DFT results

InGaAlP₃ (Imm2), (001) in-plane biaxial strain of -1.5% | PBE | CBM effective mass: 0.13 mₑ
2H-SiGe | PBEsol | calculated minimum direct band gap: 0.409 eV
NbMo₃Se₈ (P-6m2) | PBE+D3(BJ) | density of electronic states g(E) within roughly 0.4 eV on either side of the Fermi level: 0.218 states/eV per atom
MnFe₃Pt₄ (I4/mmm) | PET-OMat-S (machine-learned potential) (remark: not the ground state) | C44: 99.85 GPa | Poisson's ratio from the Hill-averaged bulk and shear moduli: 0.317 | v_L (polycrystal): 4.298 km/s | shear sound speed (polycrystalline): 2.226 km/s | θ_D from the mean sound velocity: 306.4 K
Mo₂Co₃Ni₃ (Pmmm) | PET-OMat-S (machine-learned potential) | lowest zone-centre optic mode frequency (negative when imaginary): 136.0 cm-1
tetragonal MgF₂, (001) in-plane biaxial strain of -1.2% | GW (G0W0 from LDA) | calculated bandgap: 11.9 eV [experiment: unstrained MgF2 (P42/mnm): band gap 12.0 eV]
Hf₂Zr₅CN₆ (Cm), (001) in-plane biaxial strain of +1.2% | PBEsol | calculated bandgap: 0.0 eV
rutile TiO₂, (110) biaxial strain, ε_∥ = +3%, ε_⊥ = 0 | LDA | strain energy per atom: 34.69 meV per atom | mean biaxial stress (tension positive): 17.52 GPa